r2SCAN+rVV10 predicts that ordered SnTe₀.₈₇₅S₀.₁₂₅ (R3m) has a crystallographic density Dx of 6.21 g/cm³, a ΔE vs. competing phases of 21 meV per atom, a cohesive energy per atom of 3.31 eV/atom and a DOS at the Fermi level of 0.00 per eV per atom.
r2SCAN predicts that ordered Mg₂Ge₀.₅Si₀.₅ (R3̄m) has a crystallographic density Dx of 2.57 g/cm³, a ΔE vs. competing phases of 0 meV per atom and a cohesive energy per atom of 2.84 eV/atom.
PBEsol predicts that Y₂AgAl₃ (Cm) has a crystallographic density Dx of 4.88 g/cm³, a ΔE vs. competing phases of 20 meV per atom and a DOS at the Fermi level of 0.73 per eV per atom.
r2SCAN+rVV10 gives MgPd₂ (Cmcm) a crystallographic density Dx of 8.61 g/cm³, a ΔE vs. competing phases of 36 meV per atom, a cohesive energy per atom of 4.10 eV/atom and a DOS at the Fermi level of 0.33 per eV per atom.
r2SCAN gives Nb₂CoGa₃ (P6₃/mmc) a crystallographic density Dx of 8.63 g/cm³, a ΔE vs. competing phases of -11 meV per atom, a cohesive energy per atom of 4.74 eV/atom and a DOS at the Fermi level of 0.44 per eV per atom.
r2SCAN predicts that NbFe₃Ni₁₂ (Im3̄m) has a crystallographic density Dx of 8.97 g/cm³, a ΔE vs. competing phases of 35 meV per atom, a cohesive energy per atom of 4.90 eV/atom and a DOS at the Fermi level of 0.62 per eV per atom.
r2SCAN+rVV10 predicts that Sr3Zn2P4 (C2/m) has a crystallographic density Dx of 4.22 g/cm³, a ΔE vs. competing phases of -2 meV per atom and a cohesive energy per atom of 3.63 eV/atom.
r2SCAN+U predicts that Fe₅(PO₄)₄ (P1̄) has a crystallographic density Dx of 3.76 g/cm³ and a ΔE vs. competing phases of 27 meV per atom.
r2SCAN predicts that Tb4GaS3 (Pm-3m) has a crystallographic density Dx of 7.45 g/cm³, a ΔE vs. competing phases of -7 meV per atom and a DOS at the Fermi level of 0.23 per eV per atom.
r2SCAN gives Sc₄CoRu (I422) a crystallographic density Dx of 4.90 g/cm³, a ΔE vs. competing phases of 68 meV per atom, a cohesive energy per atom of 4.81 eV/atom and a DOS at the Fermi level of 0.85 per eV per atom.
PBEsol predicts that Ta5N6 (P63/mcm) has a crystallographic density Dx of 13.73 g/cm³, a ΔE vs. competing phases of -18 meV per atom and a DOS at the Fermi level of 0.36 per eV per atom.
r2SCAN+rVV10 gives CdSb₂ (P3̄m1) a crystallographic density Dx of 7.12 g/cm³, a ΔE vs. competing phases of 108 meV per atom, a cohesive energy per atom of 2.24 eV/atom and a DOS at the Fermi level of 0.411 per eV per atom.
r2SCAN predicts that Ni2FeO4 (Fd-3m) has a crystallographic density Dx of 5.73 g/cm³, a ΔE vs. competing phases of -10 meV per atom, a cohesive energy per atom of 4.98 eV/atom and a DOS at the Fermi level of 0.37 per eV per atom.
r2SCAN predicts that Na₃InO₃ (P2₁/c) has a crystallographic density Dx of 3.68 g/cm³, a ΔE vs. competing phases of 53 meV per atom and a cohesive energy per atom of 3.62 eV/atom.
r2SCAN+rVV10 predicts that Sb₃Te₂S₂ (C2/m) has a crystallographic density Dx of 5.49 g/cm³, a ΔE vs. competing phases of 120 meV per atom, a cohesive energy per atom of 2.86 eV/atom and a DOS at the Fermi level of 0.24 per eV per atom.
r2SCAN+rVV10 gives Sr₂In₂SnS₇ (P2₁/m) a crystallographic density Dx of 4.47 g/cm³, a ΔE vs. competing phases of 36 meV per atom and a cohesive energy per atom of 4.13 eV/atom.
r2SCAN gives Fe₄CoB₂P (I4/mcm) a crystallographic density Dx of 7.35 g/cm³, a ΔE vs. competing phases of 59 meV per atom, a cohesive energy per atom of 5.16 eV/atom and a DOS at the Fermi level of 0.79 per eV per atom.
r2SCAN predicts that PaSc₃Ru₃ (R3m) has a crystallographic density Dx of 8.32 g/cm³, a ΔE vs. competing phases of 0 meV per atom, a cohesive energy per atom of 5.95 eV/atom and a DOS at the Fermi level of 0.41 per eV per atom.
r2SCAN predicts that Ag₃Cd₂ (Fdd2) has a crystallographic density Dx of 9.85 g/cm³, a ΔE vs. competing phases of 10 meV per atom, a cohesive energy per atom of 2.20 eV/atom and a DOS at the Fermi level of 0.23 per eV per atom.
r2SCAN gives YIr₃P (I4mm) a crystallographic density Dx of 13.94 g/cm³, a ΔE vs. competing phases of -5 meV per atom and a DOS at the Fermi level of 0.51 per eV per atom.
r2SCAN predicts that Ba4BiS2 (Cmcm) has a crystallographic density Dx of 4.92 g/cm³, a ΔE vs. competing phases of 50 meV per atom, a cohesive energy per atom of 4.11 eV/atom and a DOS at the Fermi level of 0.06 per eV per atom.
r2SCAN predicts that La2ZnO2 (I4/mmm) has a crystallographic density Dx of 5.69 g/cm³, a ΔE vs. competing phases of 92 meV per atom, a cohesive energy per atom of 5.49 eV/atom and a DOS at the Fermi level of 0.50 per eV per atom.
r2SCAN predicts that PrFe4B4 (P42/n) has a crystallographic density Dx of 6.86 g/cm³, a ΔE vs. competing phases of 53 meV per atom and a DOS at the Fermi level of 0.43 per eV per atom.
r2SCAN gives KLiZnO2 (C2/m) a crystallographic density Dx of 3.75 g/cm³, a ΔE vs. competing phases of -29 meV per atom and a cohesive energy per atom of 3.63 eV/atom.